{"formula": "RbO2F2", "sg": "C2/m", "case": "(010) surface, 8.8 Å film", "xc": "MS-B86bl", "remark": "doubtful: it includes the strain energy of another functional's geometry", "surface energy [J/m²]": 0.10}
{"formula": "WMoPt4", "sg": "P4/mmm", "xc": "hybrid DFT (HSE06)", "theoretical band gap [eV]": 0.00}
{"formula": "Mg4NiO5", "sg": "C2/m", "case": "(100) surface, 17.1 Å film", "xc": "HISS", "ionization potential [eV]": 4.46}
{"formula": "Y2Ir3Ga", "sg": "R-3m, no. 166", "case": "neutral Ga monovacancy (VGa), pure-element reservoirs, 24-atom supercell", "xc": "PET-OMAD-S (machine-learned potential)", "formation energy [eV]": 3.08}
{"formula": "La4PSe3", "sg": "I4/mmm", "xc": "r²SCAN+D3(BJ)-ATM", "density of states within about 0.4 eV of the Fermi level [states/eV per atom]": 0.493}
{"formula": "ZrRhAg2", "sg": "I4/mmm, no. 139", "xc": "SevenNet-0 (machine-learned potential)", "volume [Å³ per atom]": 17.5}
{"formula": "La4P3F", "sg": "Cmmm, no. 65", "case": "O on the P site (OP) (site 1 of 2), site fraction 1/12", "xc": "hybrid DFT (HSE06)", "density of states within about 0.4 eV of the Fermi level [states/eV per atom]": 0.350}
{"formula": "PtAuAg2", "sg": "Pmm2", "case": "(110) surface, 9.2 Å film", "xc": "DFT (r2SCAN)", "surface energy [J/m²]": 1.06}
{"formula": "Nb2RuTe4", "sg": "C2/m", "case": "(110) surface, 7.1 Å film", "xc": "DFT (r2SCAN)", "density of states within about 0.2 eV of the Fermi level [states/eV per atom]": 0.515}
{"formula": "ZnYInGeN4", "sg": "C2, no. 5", "xc": "TPSSh", "reflectance at 589 nm [%]": 20.36, "refractive index at 589 nm": 2.645, "extinction coefficient at 589 nm": 0.002, "refractive index at 193 nm": 2.444, "extinction coefficient at 193 nm": 1.804}
{"formula": "CaNbB4", "sg": "P6/mmm, no. 191", "xc": "DFT-PBEsol", "bulk modulus [GPa]": 195}
{"formula": "V3W3Mo", "sg": "P-1, no. 2", "case": "Fe on the Mo site (Fe(Mo)), site fraction 1/4", "xc": "DFT (r2SCAN)", "lattice constant a [Å]": 5.108, "lattice constant b [Å]": 6.689, "lattice constant c [Å]": 6.694, "mean distance from the doped site to its 8 nearest neighbours [Å]": 2.638, "change in volume per atom [%]": -1.249}